Calculated properties

We ran RPBE ΔSCF on r²SCAN+rVV10 geometries on a surface Rh atom (bonded to 9 Rh, and to W of the adsorbate; 0.1 Å above the adsorbate-free surface's top heavy atom; one of 2 alike) beside the adsorbed product of the step WCl4* → WCl3* + Cl* (earlier: WCl5 dissociates at its bond to Cl) on bare Rh(111) (coverage 1.01 per nm²) (remark: its lab check passed, but had no case like this; the product may have lower forms) and found that its BE(Rh 3d5/2) relative to the Fermi edge with single-line experimental calibration is 307.21 eV and its Rh 3d5/2 binding energy shift relative to the substrate peak is -0.01 eV.

When a Ga atom (with a share of the trapped electrons; neighbours O at 1.87, 1.88 and 1.93 Å; nearest metal Ga at 2.40 Å; 1.57 Å from the defect) at an O vacancy (charge 0; the missing O was bonded to 3 Ga; nearest metals Ga at 1.4 Å, Ga at 1.6 Å, Ga at 2.6 Å, Ga at 3.3 Å and Ga at 3.3 Å) in amorphous ternary oxide containing gallium and zinc in a mole ratio of 5 to 1 is calculated with r2SCAN (remark: such values missed their lab check; a learned potential made the glass; includes a lasting rearrangement of the glass), the nuclear quadrupole coupling constant C_Q of ⁷¹Ga is -27.0 MHz and the electric field gradient asymmetry parameter is 0.71.

When Pca21-phase HfO$_2$ doped with 3.12% Al and 3.12% Y (cation-site basis) and containing 1.56% compensating O vacancies (O-site basis) (stress-free, one SQS (Hf$_{30}$AlYO$_{63}$), homogeneous switching, polar layers become spacers and spacers become polar) is calculated with r²SCAN+rVV10, the average relative displacement of anions and cations on polarization reversal is 0.520 Å and the Z* of an anion averaged over its travel is -1.93 e.

When a perovskite BaTiO$_3$ supercell of 8 formula units with 1 Ti replaced by Mg and another 1 by W (most stable ordering identified (Cm), optimized at zero stress) is calculated with r²SCAN+rVV10 (remark: not checked against measurements), the calculated band gap E$_g$ is 1.94 eV.

We ran DD-r²SCAN on a nearest-neighbor V$_{\mathrm{O}}$–Y$_{\mathrm{Hf}}$ pair in ferroelectric orthorhombic hafnia (global-minimum configuration found for each charge state) (remark: not checked against measurements) and found that its Ω$_{rel}$ for q = -1 with E$_F$ at the valence-band maximum is 5.0 Å³, its ΔV$_{rel}$ (q = -1, E$_F$ = E$_C$) is 3.2 Å³, its gradient of formation energy against tensile biaxial strain, (001) plane, charge -1, p-type limit (E$_F$ at VBM) is -113 meV/% and its dE^f/dε under [100] uniaxial tension, charge state -1, E$_F$ = E$_V$ is -6 meV/%.

When a capacitor at V = 0 (film: wurtzite ZnO (0001), both electrodes: VN (111) with N termination) (single-domain film of 8 cation layers, sharp interfaces, rocksalt VN electrodes strained to the film lattice) is calculated with r²SCAN+rVV10 (remark: not checked against measurements), the min. principal electrode strain for lattice matching to the film (tensile > 0) is -3.5 % and the highest eigenvalue of the in-plane strain tensor of the electrode matched to the film (tension positive) is -3.5 %.

We ran PBEsol on HSE06 geometries on a nearest-neighbor W$_{\mathrm{Hf}}$–Al$_{\mathrm{Hf}}$ pair in HZO [No. 7] (polar orthorhombic phase, Hf and Zr in alternate (001) planes, charge -2, spin 3/2, about C1 symmetry, nucleus: W with 6 O at 2.07 to 2.17 Å, part of the defect and with the most spin) (remark: transition-metal guests' couplings missed their lab check; the orbital term is left out, and may be large; the isotropic part lacks core polarization) and found that its axial hyperfine parameter b for ¹⁸³W (with A∥ = a + 2b) is 2.69 MHz.

We ran r²SCAN+rVV10 on the removal of one surface atom as NiO(g) on initially clean NiSi(010) (Pnma setting, b the shortest axis) after adsorption of 28.3 O/nm² (cell area 1.13 nm²) (remark: not checked against measurements; a rebuilt layer, which a real surface needn't reach; an upper bound; r2SCAN+rVV10's magnetism here may be an artefact; the starting surface has a lower form) and found that its E$_{removal}$ (easiest site found, any ligands from the surface) is 7.71 eV.

We ran r²SCAN with semicore states on an O atom (bonded to 4 In at 2.10 to 2.32 Å) in amorphous oxide with a metal composition of In:Ga:Zn = 3:2:1 (defect-free, melt-quenched sample 6) (remark: such values missed their lab check; a learned potential made the glass) and found that its C_Q(¹⁷O) is 1.36 MHz.

We ran r2SCAN on a free-standing 1.27 nm thick (101) film of Os2Al3 [I4/mmm] (21 atomic layers, both faces Al-terminated and cut 0.59 Å above the next Al layer) (remark: magnetic here, unlike the bulk, perhaps spuriously; functionals differ widely on its moments) and found that its highest atom-resolved magnetic moment is 0.37 μB, its minimum local magnetic moment (negative if antiparallel to the largest) is 0.00 μB and its Σμ_i over all atoms in the 21-atom cell is 0.86 μB.

When Cu3Au [Pm-3m] (L12 structure) is calculated with r2SCAN, the Bader charge of Cu on the site beside 4 Au and 8 Cu is 0.19 e and the Bader charge of Au on the site beside 12 Cu is -0.57 e.

When the reaction Si-F + H2S → Si-SH + HF of one molecule with one Si-F bond in fluorine-doped silicate glass (SiOF) with 7 at% F (Si$_{36}$F$_8$O$_{68}$ supercell) (for a single 1.58 Å bond judged typical, the attacked silicon binding fluorine at 1.58 Å and three oxygen atoms at 1.61, 1.61 and 1.61 Å, the leaving fluorine binding 1 Si) is calculated with r²SCAN+rVV10 (remark: the glass is a bond-switching model), the calculated E$_g$ (Γ point, unreacted cell without the molecule) is 6.39 eV, the calculated reactant-state energy gap of the cell at the Gamma point (molecule alongside) is 4.52 eV, the calculated zone-center band gap of the transition-state supercell is 6.21 eV and the calculated product-state energy gap of the cell at the Gamma point is 4.94 eV.

We ran HSE06-D3(BJ)//r²SCAN+rVV10 on the reaction AsH2C(CH3)3(g) + CH3* → AsHC(CH3)3* + CH4(g) (exchange with a surface group; the molecule's H atom bonds to the surface group's C atom, and the rest of the molecule stays on the surface) at a surface In atom at the trench's edge on otherwise clean InAs(001) with the β2(2×4) reconstruction (neighbouring As capped by H, 2.96 nm² simulation cell) (remark: not checked against measurements) and found that its activation energy from the adsorbed state is 1.41 eV, its apparent activation energy (TS relative to the separated reactants) is 0.18 eV and its E$_a$,rev (from adsorbed products) is 1.39 eV.

We ran ωB97M-V/SMD//B3LYP-D4 on the cleavage of the Al–Sb bond by aqueous OH⁻ in the AlCl₂(H₂O)-SbH₂ cluster model of AlSb (extra explicit H2O: 3, etchant: 1 mol/L, reaction type: hydrolysis) (remark: this method missed its lab check; the metal has fewer neighbors than in many solids, so may react far more easily than its film; the metal may hold too few waters; ωB97M-V's barriers on metals are below measured ones) and found that its gas-phase electronic energy term in the Gibbs free energy barrier ΔG‡ at 25 °C is 73.0 kJ mol⁻¹, its implicit solvation term in ΔG‡ (25 °C) is -47.6 kJ mol⁻¹, its contribution of the zero-point energy change to the free energy of activation at 25 °C is -3.1 kJ mol⁻¹, its thermal enthalpy contribution to ΔG‡ at 25 °C is -1.5 kJ mol⁻¹ and its −TΔS contribution to ΔG‡ at 25 °C is 0.6 kJ mol⁻¹.

We ran LAK on r²SCAN geometries on a Ga atom (bonded to 4 O; 3.11 Å from the defect) at interstitial H (charge -1; as H on metal; nearest metals Ga at 1.6 Å, In at 2.1 Å, Ga at 3.0 Å, Ga at 3.1 Å and Ga at 3.4 Å) in amorphous ternary oxide containing indium and gallium in a mole ratio of 2 to 1 (remark: such values missed their lab check; a learned potential made the glass; usually not the lowest form at this charge) and found that its nuclear quadrupole coupling constant C_Q of ⁷¹Ga is -16.7 MHz.

We ran r2SCAN on the He$_{\mathrm{i}}$ defect in AlMo$_3$ [No. 223] (other low-energy He site, coordination shell 3 Mo + 1 Al, distance to nearest ideal Al position 1.68 Å) (remark: not checked against measurements) and found that its ΔE without ZPE vs. the lowest-energy r2SCAN site (He next to 3 Mo and 2 Al) is 0.17 eV.

We ran DD-r²SCAN on a nearest-neighbor S$_{\mathrm{O}}$–N$_{\mathrm{O}}$ pair in beta-gallium(III) oxide (global-minimum configuration found for each charge state) (remark: not checked against measurements) and found that its Ω$_{rel}$ for q = -1 with E$_F$ at the valence-band maximum is 14.2 Å³, its ΔV$_{rel}$ (q = -1, E$_F$ = E$_C$) is 7.0 Å³, its gradient of formation energy against tensile biaxial strain, (001) plane, charge -1, p-type limit (E$_F$ at VBM) is -186 meV/% and its dE^f/dε under [100] uniaxial tension, charge state -1, E$_F$ = E$_V$ is -31 meV/%.

We ran HSE06 on a nearest-neighbor N$_{\mathrm{O}}$–N$_{\mathrm{O}}$ pair in monoclinic zirconium dioxide [No. 14] (charge +1, spin 1/2, on the O site with 3 Zr at a mean 2.09 Å and the O site with 3 Zr at a mean 2.09 Å, about C1 symmetry, nucleus: N with 1 N at 1.35 Å and 2 Zr at 2.11 to 2.21 Å, part of the defect and with the most spin) and found that its ¹⁴N isotropic hyperfine coupling constant is 23.3 MHz, its dipolar hyperfine coupling T of ¹⁴N (A∥ = A$_{iso}$ + 2T) is 29.1 MHz, its ¹⁴N nuclear quadrupole coupling constant is -4.13 MHz, its asymmetry parameter η is 0.16, its spin density integrated over the atom's Voronoi cell is 0.583 electrons and its site-projected net spin of s character (PAW sphere) is 0.015 electrons.

We ran r2SCAN on an interfacial As dangling bond backed by three Ga, with Cl added, in HfO$_2$/GaAs(110) (in GaAs, 1.1 Å from interface 2 (lower (110) face of GaAs, against HfO$_2$)) (remark: one site in one model; the site was built around H, so may be tight; a lower structure may be missing; the passivant doesn't stay bonded at the defect; the defect moves or rebonds away from this site; its depth differs with its charge; not checked against measurements) and found that its final-minus-initial energy of the passivation reaction, exchanging atoms with molecular Cl$_2$, at E$_F$ = E$_v$ + E$_g$/2 of GaAs is -1.87 eV and its reaction energy of passivation by HCl with 1/2 H$_2$ released (negative if exothermic), E$_F$ at mid-gap of GaAs is -0.90 eV.

We ran RPBE on r²SCAN geometries on the Mn$_{\mathrm{Ti}}$ defect in RuTi [No. 221] (remark: not checked against measurements; may not be converged with the cell's size) and found that its solution energy of Mn relative to bulk Mn and bulk Ti is 1.36 eV.

When a capacitor at V = 0 (film: wurtzite Al$_{0.67}$Sc$_{0.33}$N (0001), both electrodes: TiN (111) with Ti termination) (8 cation planes thick, ordered alloy with zigzag chains of the rarer cation, rock-salt TiN strained to fit the film, single domain, with Mg in place of all the outermost cations at its top interface, polarized away from the top interface) is calculated with r²SCAN+rVV10 (remark: not checked against measurements; the electrode is strained by up to 5.6%), the P$_z$(film center)/P$_z$(bulk) is 101 %.

We ran CCSD(T) with measured sublimation enthalpies and rev-vdW-DF2's formation energy of the solid on the reaction Ti(CH3)2Cp2(g) + 31/3 SiH2Cl2(g) → TiSi2(s) + 25/3 SiCl2(g) + 6 C2H4(g) + 13/3 H2(g) + 4 HCl(g) and found that its change in enthalpy on reaction, ΔH, at 298 K is 16.55 eV.

We ran ωB97M-V//ωB97X-D3(BJ) on gaseous Re(SiH3)Cl4 (remark: the singlet is spin-contaminated, so the true gap may be twice this; strong spin-orbit coupling is left out) and found that its singlet energy relative to the triplet is 32.3 kJ mol⁻¹.

When the band of the rock of CH3 bonded to N (the highest in wavenumber of 3 such; one mode per cell) at the reacting site after the step SiMe3(NMe2) → SiMe3* + NMe2* on W(110)-(2×1)-O with O in threefold hollows at half-monolayer coverage (simulation cell of 1.1 nm²) is calculated with PBEsol (remark: such values missed their lab check in r2SCAN+rVV10; the product may have lower forms), the harm. freq. is 1159 1/cm.

When Si$_3$H$_8$* → SiH$_3$SiHSiH$_3$* + H* over Si-terminated tetragonal MoSi$_2$(112) in the presence of 1.8 C$_6$H$_6$ per nm² (A = 1.65 nm²) is calculated with r²SCAN+rVV10//rev-vdW-DF2 (remark: the same calculation in rev-vdW-DF2 missed its lab check on clean surfaces' barriers), the energy barrier for the surface reaction from the adsorbed initial state is 0.61 eV and the transition-state energy relative to the gas-phase reactant is -0.02 eV.

When one He atom in Y$_2$Si$_2$O$_7$ with an amorphous structure (at one cell's bottleneck, in a ring of 2 Y, 2 Si and 4 O atoms, centred 1.67 Å from the nearest atom of the undisturbed glass, closest contact He to O 2.11 Å) is calculated with transition-state theory on r²SCAN+rVV10 (remark: not checked against measurements; a learned potential made the glass; uncertain by an order of magnitude or more; a real film may be far more permeable), the cell-specific log10 permeability (mol/(m s Pa), dilute gas, T = 25 °C) is -36.3, the cell-specific log10 permeability (mol/(m s Pa), dilute gas, T = 200 °C) is -27.7, the cell-specific log10 permeability (mol/(m s Pa), dilute gas, T = 400 °C) is -23.4 and the cell-specific log10 permeability (mol/(m s Pa), dilute gas, T = 900 °C) is -19.1.

We ran LAK ΔSCF on r²SCAN geometries on the O atom (of those within 4 Å) whose 1s level changes most at an O vacancy holding one H (charge -1; with two electrons trapped on metals) in a-InGaZnO$_4$ obtained at a quenching rate of 3 K ps⁻¹ (remark: not checked against measurements; a learned potential made the glass; without the cell's charged background, about 0.2 eV higher per unit of positive charge; some sites may ionize in a larger cell; some sites include a lasting rearrangement of the glass; most sites are probably less stable than at charge +1) and found that its average O 1s chemical shift for oxygen bonded to 1 In, 1 Ga and 1 Zn (6 sites, relative to the mean oxygen binding energy in the defect-free film) is -0.50 eV.

When the C$_{\mathrm{O}}$ defect in hexagonal lanthana (net spin moment: 1 μB for charge +5, 0 μB for charge +4, metastable defect configuration for charge +5) is calculated with HSE06 (remark: it has rearranged away from the named sites; one charge is never the lowest (negative U); an unsure charge correction; from an extrapolated curve; such values missed their lab check), the Franck–Condon shift d$_{FC}$ in charge state +5, from the geometry of charge state +4 is 1.32 eV and the Huang–Rhys factor S for relaxation in charge state +5 from the geometry of charge state +4 is 45.

We ran ωB97M-V/SMD//B3LYP-D4 on the intermediate in the aqueous cleavage of the Si-H bond of Si(OSiH3)2(SiH3)-H (a cluster model of silicon's native oxide) by water (helped by H3PO4) (3 further explicit waters, etchant at 1 mol/L, associative path; at this point: adduct) and found that its WBI of the Si–H bond to the leaving group is 0.83, its net atomic charge of the silicon centre from intrinsic atomic orbitals is 1.20 e and its intrinsic atomic orbital (IAO) charge of the departing hydrogen is -0.22 e.

When a nearest-neighbor V$_{\mathrm{O}}$–C$_{\mathrm{O}}$ pair in alpha-quartz silica [No. 154] (M$_{tot}$ = 2 μ_B at q = 0, M$_{tot}$ = 1 μ_B at q = -1) is calculated with DD-r²SCAN (remark: the spin is unsure; such values missed their lab check), the Franck–Condon shift d$_{FC}$ in charge state 0, from the geometry of charge state -1 is 1.24 eV, the Huang–Rhys factor S for relaxation in charge state 0 from the geometry of charge state -1 is 19, the effective phonon energy ħΩ in charge state 0, along the 0/-1 configuration coordinate is 55 meV, the Franck–Condon shift d$_{FC}$ in charge state -1, from the geometry of charge state 0 is 1.25 eV, the Huang–Rhys factor S for relaxation in charge state -1 from the geometry of charge state 0 is 18 and the effective phonon energy ħΩ in charge state -1, along the 0/-1 configuration coordinate is 59 meV.

When the Ir$_{\mathrm{Al}}$ defect in α-aluminum oxide [No. 167] (charge +1, spin 1/2, about C3 symmetry, nucleus: Al with 6 O at 1.83 to 2.01 Å, 2.85 Å from the atom with the most spin, mean of 3 alike) is calculated with r²SCAN on HSE06 geometries, the ²⁷Al C$_Q$ is -2.56 MHz and the spin density integrated over the atom's Voronoi cell is 0.001 electrons.

When a nearest-neighbor F$_{\mathrm{i}}$–S$_{\mathrm{Ge}}$ pair in germanium (M$_{tot}$ = 1 μ_B at q = 0, M$_{tot}$ = 0 μ_B at q = -1) is calculated with HISS + one-dimensional multiphonon theory with HSE06 coupling (remark: one charge is never the lowest (negative U); it has rearranged away from the named sites; one vibration describes it poorly; such values missed their lab check badly, and real capture can be far faster), the electron capture cross section by direct multiphonon emission at room temperature for the defect in charge state 0 is 1.7e-15 cm².